| Crystal | Symmetry | System | Theory | Remark | Result |
|---|---|---|---|---|---|
| clean AlAs (110) facet | - | reaction AsH3(g) → AsH2* + H* (dissociative adsorption; AsH2 goes to the Al atom and H to the As atom) at two bonded surface atoms (bare Al and bare As), 1.36 nm² cell | HSE06-D3(BJ)//r²SCAN+rVV10 | r2SCAN+rVV10 missed its lab check on barriers; a higher saddle may lie on the way | ΔE‡ (from the adsorbed state) 1.20 eV; saddle-point energy relative to the separated reactants 0.19 eV; barrier for the reverse reaction 0.63 eV |
| WSi₂ | I4/mmm | vacancy-mediated migration of ruthenium, on W's site, paired with a vacancy of W, rich limits set by the pure elements or spontaneous vacancies, ignoring other compounds | optB86b-vdW on r²SCAN geometries | the same calculation in r2SCAN missed its lab check; may not be converged with the cell's size; an upper bound; diffusion in real samples may be far faster | diffusion activation energy at the equilibrium vacancy concentration under W-rich conditions 9.17 eV; diffusion activation energy at the equilibrium vacancy concentration under Si-rich conditions 8.25 eV |
| monomeric trimethylaluminum on bare Ta(110) | - | coverage 0.81 per nm², intact | vdW-DF2 | the same calculation in r2SCAN+rVV10 missed its lab check; at best metastable, as a reacted form is lower in r2SCAN+rVV10 | ΔE_ads relative to ½ Al2(CH3)6(g) -0.57 eV |
| TiSi(210) surface reaction TiI₄* → TiI₃* + I* (Si-terminated slab, cell edges b < c < a) | - | - | harmonic transition-state theory on rev-vdW-DF2 | this method missed its lab check on barriers | log10(kf/s⁻¹) at 200 °C 12.2; log10(kf/s⁻¹) at 300 °C 12.2; log10(kf/s⁻¹) at 400 °C 12.3; 300 °C reverse rate constant per site at unit coverages, log10(k/s⁻¹) 10.5; log10 of the fraction of gas-phase collisions with the surface that lead to reaction at 300 °C 0.0 |
| planar-constrained hexagonal h-AlN with 8.33% of the cations replaced by Zn and 4.17% by Ta | - | stress-free, one quasi-random Al42Zn4Ta2N48 cell | GGA-PBEsol | not checked against measurements | energy relative to the wurtzite phase 177.4 meV per formula unit |
| gallium zinc oxide (amorphous, 1 Ga per 2 Zn) | - | Zn atom (with a share of the trapped electrons; neighbours O at 1.95 and 2.09 Å; nearest metal Ga at 2.49 Å; 1.45 Å from the defect) at an O vacancy (charge 0; the missing O was bonded to 1 Ga and 2 Zn; nearest metals Zn at 1.4 Å, Ga at 1.5 Å, Zn at 2.2 Å, Ga at 3.2 Å and Ga at 3.5 Å) | r²SCAN ΔSCF | not checked against measurements; a learned potential made the glass | zinc 2p core-level binding energy minus its mean value in the film without defects 0.37 eV |
| gaseous BBr3(thf) | - | name: tribromo(tetrahydrofuran)boron | binary-encounter-Bethe (BEB) theory on Hartree-Fock orbitals with an ωB97M-V threshold | not checked against measurements | maximum total electron ionization cross section σ_max 24.3 Å²; electron energy at which the ionization cross section peaks 70 eV |
| the gas-phase dissociative electron attachment e⁻ + GeCl2(OH) → GeCl2⁻ + OH | - | - | ωB97M-V//ωB97X-D3(BJ) | not checked against measurements | thermochemical threshold at 0 K 0.71 eV |